Simulation summary

formula, space group, system, theory, remark, result
Hf3GeC, Cmcm, on the lattice of Hf3SiC, DFT-PBEsol, -, density of states within about 0.2 eV of the Fermi energy 0.498 states/eV per atom
ordered PtSe1.5Te0.5, P3m1, [1-100] axis strained uniaxially by -2%, r2SCAN+rVV10, -, density of states within about 0.2 eV of the Fermi energy 0.249 states/eV per atom
LiZrCu4, F-43m, +4.5% shear strain between [110] and [001], DFT (r2SCAN), -, density of states within about 0.2 eV of the Fermi energy 0.551 states/eV per atom; energy difference ΔE with respect to the unstrained lattice 5.854 meV atom⁻¹; τ_shear 2.959 GPa
ZrS, P4/nmm, (110) in-plane biaxial strain of +0.8%, optB88-vdW, -, density of states within about 0.2 eV of the Fermi energy 0.722 states/eV per atom; energy difference ΔE with respect to the unstrained lattice 2.061 meV atom⁻¹; direction-averaged in-plane stress σ_ip (positive for tension) 2.276 GPa
Pb2C, I-4m2, -, DFT (r2SCAN), doubtful, density of states within about 0.2 eV of the Fermi energy 0.440 states/eV per atom
Ni3ZnY2, R-3m, -, DFT-PBEsol, -, density of states within about 0.2 eV of the Fermi energy 0.690 states/eV per atom; Hill-averaged shear modulus G_H 44.03 GPa; aggregate Young's modulus Y (VRH) 117.4 GPa; elastic stiffness c11 197.2 GPa; elastic stiffness c12 61.73 GPa; elastic stiffness c13 88.98 GPa
tetragonal MoB, -, under +2.25% shear between [110] and [001], r2SCAN+SOC, -, density of states within about 0.2 eV of the Fermi energy 0.322 states/eV per atom; energy difference ΔE with respect to the unstrained lattice 3.680 meV atom⁻¹; τ_shear 5.084 GPa
CuCdSb, F-43m, -, rSCAN, -, density of states within about 0.2 eV of the Fermi energy 0.283 states/eV per atom; ⟨v_F⟩ 8.447 10⁵ m/s
Hf3TaC4, Pm-3m, -, HSE03, -, density of states within about 0.2 eV of the Fermi energy 0.144 states/eV per atom
ordered Si0.5Sn0.5, P3m1, (10-10) in-plane biaxial strain of +1.2%, DFT-PBEsol, -, density of states within about 0.2 eV of the Fermi energy 0.196 states/eV per atom; Drude plasma energy ħω_p averaged over directions 2.297 eV; ρ × λ (directional average) 50.47 10⁻¹⁶ Ω m²; energy difference ΔE with respect to the unstrained lattice 2.175 meV atom⁻¹; direction-averaged in-plane stress σ_ip (positive for tension) 1.187 GPa
Cu3AsS4, P-43m, "+2.4% biaxial strain in the (001) plane, other dimensions held", revTPSS, -, density of states within about 0.2 eV of the Fermi energy 0.361 states/eV per atom
Ru3Ti, P6_3/mmc, -, DFT (LDA), -, density of states within about 0.2 eV of the Fermi energy 1.153 states/eV per atom
HfNbN2, Pmm2, -, DFT (r2SCAN), -, density of states within about 0.2 eV of the Fermi energy 0.538 states/eV per atom; ⟨v_F⟩ 3.347 10⁵ m/s; Drude plasma energy ħω_p averaged over directions 4.056 eV; ρ × λ (directional average) 11.61 10⁻¹⁶ Ω m²
AlMn3Cr2, P4/mmm, (001) in-plane biaxial strain of +3%, DFT (LDA), -, density of states within about 0.2 eV of the Fermi energy 0.792 states/eV per atom; energy difference ΔE with respect to the unstrained lattice 31.05 meV atom⁻¹; direction-averaged in-plane stress σ_ip (positive for tension) 14.88 GPa
Ni2ZrSi2, I4/mmm, -, HISS, -, density of states within about 0.2 eV of the Fermi energy 0.318 states/eV per atom
PtCu3Mo4, Fmm2, same cell size and shape as Mo4Ir3Pt, hybrid DFT (HSE06), -, density of states within about 0.2 eV of the Fermi energy 0.521 states/eV per atom